compound	space group	case	theory	remark	result
TiZrC	R-3m	-	SevenNet-0 (machine-learned potential)	-	formation energy -0.64 eV/atom
SrNi2As2	P-3m1	-	PBEsol	-	phonon-limited resistivity at 300 K 17.3 μΩ cm
GeAs2Te4	R-3m	-3.6% uniaxial strain along [1-100]	r2SCAN+rVV10	without LO-TO splitting	highest zone-center phonon frequency 205 cm-1
AgHg2GaTe4	I-42m	-	PET-OMAD-S+D3(BJ) (machine-learned potential)	-	shear modulus (Hill average) 13.83 GPa; Young's modulus (Hill average) 37.88 GPa; elastic constant C11 59.78 GPa; elastic constant C12 43.84 GPa; elastic constant C13 42.73 GPa; elastic constant C33 56.93 GPa